Simulation summary

M'-type thulium tantalate (at 300 K) was studied in r2SCAN, where its κL along a in a single 100 nm grain equals 4.8 W m⁻¹ K⁻¹, its lattice contribution to the thermal conductivity along b within one grain of size 100 nm equals 3.2 W m⁻¹ K⁻¹ and its single-grain lattice thermal conductivity κl (c axis, 100 nm grain) equals 5.0 W m⁻¹ K⁻¹.
Within r2SCAN, half-Heusler titanium nickel tin is found to have a static dielectric constant of 28.
The aluminum 2p3/2 core state in BaAlGeF (No. 129) was studied in HSE06, where its Fermi-referenced EB equals 73.08 eV.
BaBiO2F (P21/m) was studied in r2SCAN (remark: without LO-TO splitting), where its highest optical phonon frequency at Γ equals 608 cm-1.
Within r2SCAN, DySnGe (No. 63) is found to have an rms displacement u_rms of Dy along [100] at T = 298 K of 0.078 Å, an rms vibrational amplitude of Dy in the b direction at 298 K of 0.079 Å, a Dy c-axis RMS displacement at 298 K of 0.081 Å, an rms displacement u_rms of Sn along [100] at T = 298 K of 0.081 Å, an rms vibrational amplitude of Sn in the b direction at 298 K of 0.109 Å and a Sn c-axis RMS displacement at 298 K of 0.085 Å.
Within r2SCAN with spin–orbit coupling, p-type conduction in PrBi2O4Br (No. 123) is found to have an absolute Seebeck coefficient S(T = 600 K) at doping level N = 1e+18 cm⁻³ of 694 μV K⁻¹, an absolute Seebeck coefficient S(T = 600 K) at doping level N = 1e+19 cm⁻³ of 496 μV K⁻¹, an absolute Seebeck coefficient S(T = 600 K) at doping level N = 1e+20 cm⁻³ of 302 μV K⁻¹ and an absolute Seebeck coefficient S(T = 600 K) at doping level N = 1e+21 cm⁻³ of 134 μV K⁻¹.
Within r2SCAN, BaCaSi (P4/nmm) (at 600 K) is found to have a size of cubic forces relative to harmonic forces in per cent for classical thermal motion of 25, a % of heat-carrying phonon scattering from 4ph processes of 27 and a Wigner coherence term as a percentage of total κL of 10.
Ag2ScInO4 (No. 164) was studied in r2SCAN with spin–orbit coupling (remark: The undoped crystal's own electrons and holes change the coefficient by 10 μV/K or more up to 10¹⁸ per cm³ at 900 K, and the second set's often at heavier doping and lower temperature too. Those values hang on the gap, and on giving electrons and holes the same relaxation time. r2SCAN usually makes a gap too narrow. HSE06 gives these bands a gap of 2.16 eV), where its Seebeck coefficient S of the undoped material at 900 K equals -355 μV K⁻¹.
N-type carriers in K3VO(CO3)(O2)2 (No. 8) was studied in HSE06 with spin–orbit coupling (remark: The electrons are so heavy that they may hop rather than move in bands, which the calculation assumes), where its absolute Seebeck coefficient S(T = 900 K) at doping level N = 1e+18 cm⁻³ equals -791 μV K⁻¹, its absolute Seebeck coefficient S(T = 900 K) at doping level N = 1e+19 cm⁻³ equals -592 μV K⁻¹, its absolute Seebeck coefficient S(T = 900 K) at doping level N = 1e+20 cm⁻³ equals -393 μV K⁻¹ and its absolute Seebeck coefficient S(T = 900 K) at doping level N = 1e+21 cm⁻³ equals -189 μV K⁻¹.
Cu2InBSe4 (No. 82) was studied in r2SCAN, where its 16 component of the elastic stiffness tensor in Voigt notation equals -2.0 GPa.
Within r2SCAN+U+rVV10, Mn3PdO8 (No. 166) is found to have a phonon cutoff frequency of 672 cm-1, an ωLO,max at Γ of 672 cm-1, a centroid of the phonon DOS of 437 cm-1, a Debye temperature θD from the average phonon frequency of 838 K, a max. phononic bandgap width of 0 cm-1 and a vibrational zero-point energy of 81.3 meV per atom.
Mg14ZnNiO16 (P4/mmm) (at 300 K) was studied in r2SCAN+U, where its median MFP of heat-carrying phonons equals 220 nm, its median velocity of the phonons responsible for heat conduction equals 5.8 km/s and its thermal-conductivity-weighted median phonon lifetime equals 42 ps.
LuAP perovskite was studied in r2SCAN, where its peak center of the strongest Raman line equals 295 cm-1, its integrated intensity of the strongest Raman line as a percentage of the total equals 14, its scattering efficiency per unit path length and solid angle of the strongest Raman peak equals 12 ×10⁻⁹ per cm per sr, its Raman efficiency summed over all modes equals 83 ×10⁻⁹ per cm per sr and its mean ε∞ equals 3.82.
Within r2SCAN, YScIn6 (P4/mmm) is found to have a temperature coefficient of resistance (TCR) at 300 K of 0.35 % per K, a resistivity ρ at T = 77 K of 2.9 μΩ cm, a 8 nm wire resistivity at 300 K along the best of three axes of 31 μΩ cm, a current-weighted MFP at 300 K of 8.6 nm, a Drude relaxation time at 300 K of 8.6 fs and an electronic thermal conductivity κe at 300 K estimated using the Wiedemann-Franz law of 47 W m⁻¹ K⁻¹.
Within r2SCAN, magnesium aluminate (No. 63) is found to have a per-axis rms displacement of Mg atoms from equilibrium at 0 K of 0.052 Å, a per-axis rms displacement of Al atoms from equilibrium at 0 K of 0.042 Å and a per-axis rms displacement of O atoms from equilibrium at 0 K of 0.049 Å.
Within HSE06 with spin–orbit coupling, p-type conduction in cobalt triantimonide (No. 204) is found to have an absolute Seebeck coefficient S(T = 300 K) at doping level N = 1e+18 cm⁻³ of 237 μV K⁻¹, an absolute Seebeck coefficient S(T = 300 K) at doping level N = 1e+19 cm⁻³ of 78 μV K⁻¹ and an absolute Seebeck coefficient S(T = 300 K) at doping level N = 1e+20 cm⁻³ of 47 μV K⁻¹.
Sr4Se3S (R-3m) was studied in r2SCAN+rVV10, where its V/N equals 30 Å3/atom.
Within r2SCAN with spin–orbit coupling, p-type conduction in Cu2HgSiS4 (No. 31) (remark: The undoped crystal's own electrons and holes change the coefficient by 10 μV/K or more up to 10¹⁸ per cm³ at 600 K and up to 10¹⁹ at 900 K, and the second set's often at heavier doping and lower temperature too. Those values, of which some even have their sign reversed, hang on the gap, and on giving electrons and holes the same relaxation time. r2SCAN usually makes a gap too narrow. HSE06 gives these bands a gap of 1.64 eV) is found to have an absolute Seebeck coefficient S(T = 600 K) at doping level N = 1e+18 cm⁻³ of 678 μV K⁻¹, an absolute Seebeck coefficient S(T = 600 K) at doping level N = 1e+19 cm⁻³ of 492 μV K⁻¹, an absolute Seebeck coefficient S(T = 600 K) at doping level N = 1e+20 cm⁻³ of 302 μV K⁻¹ and an absolute Seebeck coefficient S(T = 600 K) at doping level N = 1e+21 cm⁻³ of 145 μV K⁻¹.
Within r2SCAN and PBEsol+U, Heusler Fe2CrSi is found to have an electronic part of the relative permittivity (εel) of 30.2, an ε0 − ε∞ of 27.2, a refr. index of 5.50, a linear birefringence of 0.000, a reflectance in the transparent region below the gap of 0.479 and an electronic dipole polarizability of 9.29 Å³ per formula unit.
Na3Li3In2F12 (Ia-3d) was studied in r2SCAN, where its per-axis rms displacement of Na atoms from equilibrium at 0 K equals 0.071 Å, its per-axis rms displacement of Li atoms from equilibrium at 0 K equals 0.081 Å, its per-axis rms displacement of In atoms from equilibrium at 0 K equals 0.038 Å and its per-axis rms displacement of F atoms from equilibrium at 0 K equals 0.068 Å.
Within r2SCAN, perovskite calcium hafnium sulfide is found to have an rms displacement u_rms of S along [100] at T = 298 K of 0.091 Å, an rms vibrational amplitude of S in the b direction at 298 K of 0.097 Å and a S c-axis RMS displacement at 298 K of 0.095 Å.
N-type carriers in erbium niobate (No. 15) was studied in HSE06, where its absolute Seebeck coefficient S(T = 900 K) at doping level N = 1e+18 cm⁻³ equals -810 μV K⁻¹, its absolute Seebeck coefficient S(T = 900 K) at doping level N = 1e+19 cm⁻³ equals -612 μV K⁻¹, its absolute Seebeck coefficient S(T = 900 K) at doping level N = 1e+20 cm⁻³ equals -414 μV K⁻¹ and its absolute Seebeck coefficient S(T = 900 K) at doping level N = 1e+21 cm⁻³ equals -220 μV K⁻¹.
Within r2SCAN+rVV10, Cs2AgVS4 (No. 70) (at 300 K) is found to have a phonon thermal conductivity (κph) of 0.43 W m⁻¹ K⁻¹, an isotopically pure lattice thermal conductivity of 0.43 W m⁻¹ K⁻¹, a lattice thermal conductivity at a grain size of 100 nm of 0.39 W m⁻¹ K⁻¹, a lattice thermal diffusivity (D_lat) of 0.35 mm²/s, an isochoric heat capacity Cv of 1.25 MJ/(m³ K) and a heat-capacity-weighted relative anharmonic linewidth (% of phonon frequency) of 6.2.
Sr3Cu2Fe2O5Se2 (No. 139) was studied in r2SCAN and PBEsol+U, where its highest infrared-active longitudinal optical mode frequency equals 757 cm-1.
Within r2SCAN+U, In3CrO6 (R-3) is found to have a V/N of 12 Å3/atom.
Within r2SCAN with spin–orbit coupling, p-type conduction in ordered Sr0.25Ca0.75S (No. 65) is found to have a maximum power factor divided by relaxation time at 300 K with a Seebeck coefficient magnitude of at least 100 μV/K of 9.2 ×10¹⁰ W/(m K² s).
Within r2SCAN with spin–orbit coupling, n-type carriers in ordered Mg0.5Hg0.5SnAs2 (No. 82) (remark: The undoped crystal's own electrons and holes change the coefficient by 10 μV/K or more up to 10¹⁸ per cm³ at 600 K and up to 10¹⁸ at 900 K, and the second set's often at heavier doping and lower temperature too. Those values hang on the gap, and on giving electrons and holes the same relaxation time. r2SCAN usually makes a gap too narrow. HSE06 gives these bands a gap of 0.41 eV) is found to have an absolute Seebeck coefficient S(T = 600 K) at doping level N = 1e+18 cm⁻³ of -111 μV K⁻¹ and an absolute Seebeck coefficient S(T = 600 K) at doping level N = 1e+19 cm⁻³ of -72 μV K⁻¹.
BiMgCo3O8 (R-3m) was studied in r2SCAN+U, where its O c-axis RMS displacement at 298 K equals 0.071 Å and its rms vibrational amplitude of oxygen in a direction perpendicular to c at 298 K equals 0.065 Å.
AgSbTeO6 (No. 163) was studied in r2SCAN, where its static dielectric constant equals 9.
KMg(NH)(NH2) (No. 62) was studied in r2SCAN, where its highest infrared-active longitudinal optical mode frequency equals 3511 cm-1.
Within r2SCAN, SrAg2 (No. 74) is found to have a relative change in cell parameter a (%) for a relative volume change of 1% of 0.25, a Δb/b (%) per 1% ΔV/V of 0.50 and a % change in c per 1% change in cell volume of 0.25.
Within HSE06 with spin–orbit coupling, n-type carriers in SrInF5 (No. 15) is found to have an absolute Seebeck coefficient S(T = 900 K) at doping level N = 1e+18 cm⁻³ of -574 μV K⁻¹, an absolute Seebeck coefficient S(T = 900 K) at doping level N = 1e+19 cm⁻³ of -377 μV K⁻¹ and an absolute Seebeck coefficient S(T = 900 K) at doping level N = 1e+20 cm⁻³ of -189 μV K⁻¹.